First-principles data

According to r2SCAN ΔSCF on r2SCAN+rVV10 geometries, a surface Hf atom (bonded to 3 O and 3 F, and to N of the adsorbate; 2.7 Å below the adsorbate-free surface's top heavy atom) beside intact adsorbed NH3 on F-terminated amorphous HfO$_2$ (6.7 F nm⁻²) (θ = 0.84 nm⁻²) (remark: its lab check passed, but had no case like this; one small patch, and a learned potential made the glass; the surface is metastable, as it has a lower form; a bond of the surface opens; less sure for a transition metal in a compound) has a core-level Hf 4f7/2 binding-energy shift (relative to the substrate's own line) of 0.62 eV, an initial-state part of the Hf 4f7/2 shift (relative to the substrate's own line) of 0.40 eV and a final-state (screening) part of the Hf 4f7/2 shift (relative to the substrate's own line) of 0.22 eV.